Compound & Space group & System & Method & Remark & Result \\
\hline
Na3OBr & Pm-3m & - & PW91 & - & hole mass (harmonic mean over directions) 1.506 m_e \\
Ba$_{4}$SnPbO$_{8}$ & Cmmm & - & DFT (LDA) & doubtful & hole mass (harmonic mean over directions) 1.638 m_e \\
MgZn$_{3}$Sn$_{2}$Si$_{2}$O$_{12}$ & R3 & - & DFT-PBEsol & doubtful & hole mass (harmonic mean over directions) 2.761 m_e \\
InGa$_{2}$AlSb$_{4}$ & Cm & - & DFT-r2SCAN & - & hole mass (harmonic mean over directions) 0.083 m_e \\
ScNbN$_{2}$Br$_{2}$ & Pmm2 & freestanding sheet, 1L nanosheet & PBE+D3(BJ) & - & hole mass (harmonic mean over directions) 0.282 m_e \\
Zr$_{8}$N$_{8}$Cl$_{6}$IBr & - & freestanding sheet & r²SCAN+D3(BJ)-ATM & - & hole mass (harmonic mean over directions) 0.508 m_e; energy of mixing from Zr4N4Cl3Br and Zr4N4Cl3I as such sheets 0.191 meV/atom \\
Ba$_{2}$TiSnO$_{6}$ & Fm-3m & - & RPBE & doubtful & hole mass (harmonic mean over directions) 1.126 m_e \\
In$_{2}$SeS & P3m1 & freestanding sheet, layer count 4 & PBE+D3(BJ) & - & hole mass (harmonic mean over directions) 2.097 m_e \\
GaVC₂ & R3m, rhombohedral & - & DFT (LDA) & - & hole mass (harmonic mean over directions) 0.811 m_e \\
Ti3SiO8 & Immm & - & vdW-DF2 & - & hole mass (harmonic mean over directions) 1.899 m_e \\
BiSbSeTe2 & R3m & sheet, 2 layers & DFT-r2SCAN & - & hole mass (harmonic mean over directions) 0.309 m_e \\
Sc$_{2}$S$_{2}$Se & I-4m2 & - & DFT-PBEsol & - & hole mass (harmonic mean over directions) 1.174 m_e \\
K4MnZnTe4 & I222 & - & DFT-PBE & - & hole mass (harmonic mean over directions) 0.730 m_e; largest spin moment on one atom 4.160 μB; energy of mixing from K2MnTe2 and K2ZnTe2 in the C2/c structure -6.615 meV/atom; shear modulus (Hill average) 7.71 GPa; Young's modulus (Hill average) 20.28 GPa; highest zone-centre vibration of the computed cell 193.8 cm⁻¹ \\
Sn2GeZnO4 & Pm & sheet, 1 layer & optB88-vdW & - & hole mass (harmonic mean over directions) 4.149 m_e \\
MgBe$_{3}$O$_{4}$ & Cm & - & DFT-PBE & doubtful & hole mass (harmonic mean over directions) 1.570 m_e \\
Al4N3F3 & C2 & - & PBE+D3(BJ) & - & hole mass (harmonic mean over directions) 1.880 m_e \\
Sn$_{2}$SSe$_{3}$ & P2$_{1}$/m & freestanding sheet, 1L nanosheet & rev-vdW-DF2 & - & hole mass (harmonic mean over directions) 0.401 m_e \\
Ag$_{10}$P$_{2}$S$_{8}$I$_{3}$Cl & Cm & - & DFT-PBEsol & doubtful & hole mass (harmonic mean over directions) 1.234 m_e \\
VAsO5 & Pmn21 & - & PBE+D3(BJ) & doubtful & hole mass (harmonic mean over directions) 4.342 m_e \\
Ga$_{4}$SSe$_{3}$ & Cm & - & GLLB-SC & - & hole mass (harmonic mean over directions) 0.389 m_e \\
Bi$_{4}$S$_{4}$I$_{3}$Cl & Pm & - & GLLB-SC & - & hole mass (harmonic mean over directions) 0.993 m_e \\
Mg$_{2}$ZnCl$_{6}$ & C2/m & - & r²SCAN+D3(BJ) & - & hole mass (harmonic mean over directions) 1.469 m_e \\
Ga3AlSb2As2 & Pm & - & DFT-PBEsol & doubtful: the gap is so narrow that the bands may be inverted & hole mass (harmonic mean over directions) 0.266 m_e \\
Zr4O4TeS3 & R3 & - & DFT-PBE & - & hole mass (harmonic mean over directions) 0.842 m_e; shear modulus (Hill average) 45.68 GPa; Young's modulus (Hill average) 121.4 GPa; highest zone-centre vibration of the computed cell 525.9 cm⁻¹; energy of mixing from ZrOS and ZrOTe in the P213 structure 24.69 meV/atom; Poisson's ratio (Hill average) 0.329 \\
LiPSe$_{2}$ & Cc & - & DFT-PBE & - & hole mass (harmonic mean over directions) 0.582 m_e; shear modulus (Hill average) 13.53 GPa; Young's modulus (Hill average) 32.94 GPa; highest zone-centre vibration of the computed cell 385.4 cm⁻¹; Poisson's ratio (Hill average) 0.218; longitudinal speed of sound in a polycrystal 3.186 km/s \\
Zn$_{2}$SeTe & P2 & - & DFT-PBEsol & - & hole mass (harmonic mean over directions) 0.114 m_e; shear modulus (Hill average) 30.44 GPa; Young's modulus (Hill average) 78.51 GPa; Poisson's ratio (Hill average) 0.290; longitudinal speed of sound in a polycrystal 4.070 km/s; transverse speed of sound in a polycrystal 2.215 km/s \\
BaSrHfTiO$_{6}$ & Pmm2 & - & DFT-PBEsol & doubtful & hole mass (harmonic mean over directions) 1.264 m_e \\
In$_{2}$Al$_{2}$BAs$_{5}$ & Cm & - & DFT-PBEsol & - & hole mass (harmonic mean over directions) 0.100 m_e \\
Na$_{3}$Li$_{3}$CdBr$_{8}$ & C2/m & - & DFT-PBEsol & doubtful & hole mass (harmonic mean over directions) 1.447 m_e \\
2H-SnS$_{2}$ & - & freestanding sheet, layer count 4 & PBE+D3(BJ) & - & hole mass (harmonic mean over directions) 1.850 m_e \\
Sc$_{6}$YGaN$_{8}$ & P-1 & - & LAK & - & hole mass (harmonic mean over directions) 0.400 m_e \\
Ca$_{2}$SbCl & P3m1 & - & DFT-PBEsol & doubtful & hole mass (harmonic mean over directions) 0.781 m_e \\